When a C atom (in C2H6Al; bonded to 3 H and Al; one of 2 alike) of reacted AlMe3 (split into C2H6Al (on F and O) and CH3 (on Si)) on a-SiO2 with F coverage of 4.1 nm⁻² (0.69 nm⁻² coverage) is calculated with r2SCAN ΔSCF on r2SCAN+rVV10 geometries (remark: not checked against measurements; one small patch, and a learned potential made the glass; the surface is metastable, as it has a lower form; other products may be lower), the C 1s core-level shift (CLS) referenced to C coordinated by 3 H and Al in the free AlMe3 molecule is 0.09 eV, the initial-state component of the C 1s chemical shift with respect to C with one Al and 3 H neighbours in trimethylaluminium vapour is 0.54 eV and the final-state (screening) part of the C 1s shift (relative to C bonded to 3 H and Al in gaseous AlMe3) is -0.45 eV.
We ran PBEsol ΔSCF on r2SCAN+rVV10 geometries on a C atom (bonded to H and 2 C; one of 5 alike) of intact adsorbed aniline on a-Al2O3 with F coverage of 7.2 nm⁻² (0.90 nm⁻² coverage) (remark: not checked against measurements; one small patch, and a learned potential made the glass; the surface is metastable, as it has a lower form; a bond of the surface opens) and found that its core-level C 1s binding-energy shift (relative to C bonded to H and 2 C in gaseous aniline, 1.39 and 1.39 Å from its heavy neighbours) is 0.77 eV.